Simulation summary

We ran MACE-MPA-0 (machine-learned potential) on ordered NiSi<sub>0.5</sub>Ge<sub>0.5</sub> (Pmc2<sub>1</sub>) (remark: without LO-TO splitting) and found that its highest Γ-point phonon frequency is 342 cm-1. We ran DFT (r2SCAN) on AgPt (P4/mmm) (remark: doubtful: the cell and its end members may not have kept one structure) and found that its mixing energy relative to Pt and Ag in the Fm-3m structure is 21.34 meV/atom. We ran rev-vdW-DF2 on a two-dimensional crystal of BiSb<sub>3</sub>Se<sub>2</sub>Te<sub>4</sub> (Pm) (2L) (remark: doubtful) and found that its E<sub>vac</sub> − E<sub>CBM</sub> is 3.3 eV. We ran MACE-MPA-0 (machine-learned potential) on NaLiTaNbO<sub>6</sub> (R3) and found that its bulk modulus is 98 GPa.